Computed values

The reaction O-H* + HfCp(NMe2)3 → O-Hf(NMe2)3* + CpH (HfCp(NMe2)3 = (cyclopentadienyl)tris(dimethylamido)hafnium) on wurtzite-type CoO(0001) surface with a bridging OH coverage of 5.7 nm⁻² (model of the native oxide of Co) (lateral cell area: 1.40 nm²) was studied in r²SCAN+rVV10 (remark: this method missed its lab check on barriers; a higher saddle may lie on the way; a lower path may exist; includes a rearrangement of the surface), where its activation barrier (from the adsorbed state) equals 1.05 eV.
Within r²SCAN+rVV10, the reaction HfCp(NMe2)3 → C11H22HfN3* + H* (by C-H scission; HfCp(NMe2)3 = (cyclopentadienyl)tris(dimethylamido)hafnium) at a full inhibitor layer of butyl(dimethylamino)dimethylsilane (bound by SiMe2(nBu)(NMe2) → SiC8H20N* + ½ H2; 1.9 per nm²) on clean Ru(0001) surface (lateral cell area: 1.57 nm²) (remark: not checked against measurements; a product has no bond to the surface, and might desorb; the inhibitors move aside, over an unknown barrier) is found to have a reaction energy (from the separated reactants to the adsorbed products) of -0.05 eV.